monoclinic hafnia (P21/c), Al on the Hf site adjacent to S on the O site, charge 0, spin 1/2, on the O site with 3 Hf at a mean 2.08 Å, about C1 symmetry, nucleus: Hf with 6 O at 2.04 to 2.24 Å and 1 S at 2.71 Å, 2.71 Å from the atom with the most spin by r2SCAN on HSE06 geometries (remark: this charge is never the stable one; the isotropic part lacks core polarization) → A_iso(¹⁷⁷Hf) 37.5 MHz, ¹⁷⁷Hf anisotropic hyperfine parameter b (A∥ = a + 2b) 7.55 MHz
ordered Hf0.5Zr0.5O2 (Pc), Al on the Hf site adjacent to Ga on the Hf site, polar orthorhombic phase, Hf and Zr in alternate (001) planes, charge -1, spin 1/2, about C1 symmetry, nucleus: Hf with 7 O at 2.05 to 2.30 Å, 3.59 Å from the atom with the most spin by r2SCAN on HSE06 geometries (remark: this charge is never the stable one; the isotropic part lacks core polarization) → A_iso(¹⁷⁷Hf) -9.09 MHz, ¹⁷⁷Hf anisotropic hyperfine parameter b (A∥ = a + 2b) 0.49 MHz